PdPtGe in P4/nmm; DFT (PBEsol); density of states within about 0.4 eV of the Fermi level: 0.186 states/eV per atom
DyCu2In in Fm-3m, Hf atom occupying a Dy lattice site, 1-in-8 replacement; DFT (PBEsol); density of states within about 0.4 eV of the Fermi level: 1.414 states/eV per atom; spin polarisation near the Fermi level: -74.19 %; net spin moment of the cell: 33.81 μB; largest spin moment on one atom: 4.779 μB
Ca2Zn2Bi3 in P-1, Pb substituting for Bi (next to 1 Bi, 6 Ca and 1 Zn), 1 in 12; DFT (PBEsol); density of states within about 0.4 eV of the Fermi level: 0.196 states/eV per atom
β′-TaRu; optPBE-vdW; density of states within about 0.4 eV of the Fermi level: 1.003 states/eV per atom
Pd3S4 in Fd-3m; optB88-vdW; density of states within about 0.4 eV of the Fermi level: 0.457 states/eV per atom
Ta4CoP in I422, neutral Co-on-P antisite, 24-atom cell; DFT (PBEsol); density of states within about 0.4 eV of the Fermi level: 0.762 states/eV per atom
Ta3B4 in Immm, O substituting for B (9-fold site), 1 in 20; DFT (r2SCAN); density of states within about 0.4 eV of the Fermi level: 0.252 states/eV per atom
TiNb3C2N2 in R3m, neutral Ti-site vacancy, 32-atom supercell; HSE12; density of states within about 0.4 eV of the Fermi level: 0.224 states/eV per atom